DFT results

AgInTe2 (silver indium telluride) [No. 26] was studied in GGA-PBE, where its mass density equals 5.66 g cm⁻³, its decomposition energy ΔEd (compound minus competing phases) equals 10 meV per atom, its cohesion energy equals 2.70 eV per atom and its density of states at the Fermi level equals 0.00 per eV per atom. Measurements on AgInTe2 (I-42d) find a cohesive energy of 2.68 eV per atom (mass spectrometry). Measurements on AgInTe2 (chalcopyrite, I-42d) find a density of 6.12 g/cm³ (X-ray).
intermetallic InPb2Bi [No. 166] was studied in r²SCAN, where its mass density equals 10.13 g cm⁻³, its cohesion energy equals 2.50 eV per atom and its density of states at the Fermi level equals 0.59 per eV per atom.
intermetallic LiSrIn [No. 62] was studied in GGA-PBE, where its mass density equals 4.08 g cm⁻³, its decomposition energy ΔEd (compound minus competing phases) equals 4 meV per atom, its cohesion energy equals 2.17 eV per atom and its density of states at the Fermi level equals 0.32 per eV per atom.
Within r2SCAN+D4, Li4SeBr2 [No. 160] is found to have a mass density of 3.02 g cm⁻³ and a decomposition energy ΔEd (compound minus competing phases) of 56 meV per atom.
Within r²SCAN, La3Os4Ge16 (lanthanum osmium germanide) [No. 139] is found to have a mass density of 8.35 g cm⁻³, a decomposition energy ΔEd (compound minus competing phases) of 138 meV per atom, a cohesion energy of 4.86 eV per atom and a density of states at the Fermi level of 0.42 per eV per atom.
Sr2CuO3 (strontium copper oxide) [No. 71] was studied in r2SCAN+rVV10, where its mass density equals 5.55 g cm⁻³, its decomposition energy ΔEd (compound minus competing phases) equals -35 meV per atom and its cohesion energy equals 5.14 eV per atom.
HfOsAs (hafnium osmium arsenide) [No. 189] was studied in r²SCAN, where its mass density equals 15.11 g cm⁻³, its decomposition energy ΔEd (compound minus competing phases) equals 147 meV per atom, its cohesion energy equals 6.40 eV per atom and its density of states at the Fermi level equals 0.62 per eV per atom.
V2OBr4 [C2/m] was studied in r2SCAN+U+rVV10, where its mass density equals 4.42 g cm⁻³ and its decomposition energy ΔEd (compound minus competing phases) equals 3 meV per atom.